glassy InGaZnO4, O atom (bonded to 3 In and 1 Ga; 3.43 Å from the defect) at interstitial H (charge -1; as a hydroxyl; nearest metals Ga at 2.2 Å, Ga at 2.5 Å, Ga at 2.7 Å, Zn at 2.8 Å and In at 3.0 Å) by LAK on r2SCAN geometries (remark: such values missed their lab check; a learned potential made the glass; metals trap two of the electrons, and in HSE06 such forms are almost never as stable as charge +1; includes a lasting rearrangement of the glass) → quadrupole coupling C_Q of ¹⁷O -2.45 MHz